Calculated properties

- low-cristobalite SiO2 (101) facet terminated by single silanols at 4.9/nm², Si atom (in H5O3Si2; bonded to H, O and Si, and to O of the surface) of the adsorbed product of the step O-SiH2(SiH3)* + O3 → O-SiH(SiH3)(OOOH)* (earlier: Si3H8 binds at O-H and loses SiH3 as SiH4), adsorbed at a surface density of 0.61 × 10¹⁴ per cm²: HSE06 ΔSCF on r2SCAN+rVV10 geometries (remark: its lab check passed, but had no case like this; the product may have lower forms) Si 2p3/2 BE (vs. E_vac of the adsorbate-free surface, one-point calibration to experiment) 107.39 eV, XPS chemical shift of Si 2p3/2 from the substrate component -1.30 eV
- silicon (100) surface in the 2×1 reconstruction with one hydrogen atom bonded to each dimer atom, surface Si atom (bonded to 3 Si, and to C of the adsorbate; level with the adsorbate-free surface's top heavy atom) beside the adsorbed product of the step Si-H* + CoCp2 → Si-C5H5* + CoH(C5H5), adsorbed at a surface density of 0.85 × 10¹⁴ per cm²: PBEsol ΔSCF on r2SCAN+rVV10 geometries (remark: the product may have lower forms) Si 2p3/2 BE (vs. E_vac of the adsorbate-free surface, one-point calibration to experiment) 104.37 eV, XPS chemical shift of Si 2p3/2 from the substrate component 0.37 eV
- bare Cu(100), Si atom (bonded to 2 N and 2 C) of intact adsorbed SiMe2(NMe2)2, coverage 0.99 per nm²: RPBE ΔSCF on r2SCAN+rVV10 geometries (remark: its lab check passed, but had no case like this; the hole is probably overscreened in this small cell) Si 2p3/2 core-level binding energy relative to E_F (calibrated against one experimental peak) 101.95 eV
- clean (10-10) surface of β-Si3N4, surface Si atom (bonded to 3 N, and to N of the adsorbate; 0.2 Å above the adsorbate-free surface's top heavy atom) beside intact adsorbed aniline, adsorbed at a surface density of 0.76 × 10¹⁴ per cm²: PBEsol ΔSCF on r2SCAN+rVV10 geometries (remark: its lab check passed, but had no case like this; at best metastable, as a reacted form is lower; a bond of the surface opens) Si 2p3/2 BE (vs. E_vac of the adsorbate-free surface, one-point calibration to experiment) 108.15 eV, XPS chemical shift of Si 2p3/2 from the substrate component 0.88 eV
- pristine (001) facet of C54-type TiSi2, Si atom (bonded to 3 H and Cl, and to Ti of the surface) of intact adsorbed SiH3Cl, adsorbed at a surface density of 0.64 × 10¹⁴ per cm²: PBEsol ΔSCF on r2SCAN+rVV10 geometries (remark: its lab check passed, but had no case like this; the thin slab distorts; the surface is metastable, as it has a lower form; at best metastable, as a reacted form is lower) Si 2p3/2 core-level binding energy relative to E_F (calibrated against one experimental peak) 100.45 eV, XPS chemical shift of Si 2p3/2 from the substrate component 1.29 eV
- Si0.5Ge0.5(100)-(2×1), with one Cl on each dimer atom, Si atom (in H8NSi3; bonded to 3 H and N; one of 2 alike) of reacted trisilylamine (split into ClH8NSi3 (with Cl from the slab, with no bond to the surface) and H (on Ge)), coverage 0.82 per nm²: HSE06 ΔSCF on r2SCAN+rVV10 geometries (remark: its lab check passed, but had no case like this; one random arrangement of the alloy; other products may be lower) Si 2p3/2 BE (vs. E_vac of the adsorbate-free surface, one-point calibration to experiment) 106.30 eV, XPS chemical shift of Si 2p3/2 from the substrate component 0.87 eV
- clean monoclinic ZrO2(-111) surface, Si atom (in Cl2Si; bonded to 2 Cl, and to 2 O of the surface) of the adsorbed product of the step SiCl3* → SiCl2* + Cl* (earlier: Si2Cl6 dissociates at its bond to SiCl3; SiCl3 = trichlorosilyl), adsorbed at a surface density of 0.75 × 10¹⁴ per cm²: HSE06 ΔSCF on r2SCAN+rVV10 geometries (remark: its lab check passed, but had no case like this; the product may have lower forms) Si 2p3/2 BE (vs. E_vac of the adsorbate-free surface, one-point calibration to experiment) 107.31 eV
- clean Si-Co-Si trilayer-terminated CoSi2(111), surface Si atom (bonded to 3 Co and Si, and to Br and Ti of the adsorbate; level with the adsorbate-free surface's top heavy atom) beside reacted TiBr4 (split into Br3Ti (on Co and Si) and Br (on Co and Si)), adsorbed at a surface density of 0.91 × 10¹⁴ per cm²: r2SCAN ΔSCF on r2SCAN+rVV10 geometries (remark: its lab check passed, but had no case like this; other products may be lower) Si 2p3/2 core-level binding energy relative to E_F (calibrated against one experimental peak) 99.51 eV, XPS chemical shift of Si 2p3/2 from the substrate component 0.12 eV, Si 2p3/2 initial-state shift vs. the substrate line 0.18 eV, final-state component of the Si 2p3/2 CLS (referenced to the substrate line) -0.06 eV